First-principles data

gaseous SnMe2F2, name: difluorodimethyltin
functional: ωB97M-V//ωB97X-D3(BJ)
Sn 5p share of the extra electron's orbital in the relaxed anion: 43 %
Sn 5s share of the extra electron's orbital in the relaxed anion: 24 %
F 2p share of the extra electron's orbital in the relaxed anion: 15 %
C 2p share of the extra electron's orbital in the relaxed anion: 8 %
share of the extra electron's orbital in the relaxed anion that lies outside the free atoms' occupied shells: 4 %
root-mean-square radius of the extra electron's orbital in the relaxed anion: 1.9 Å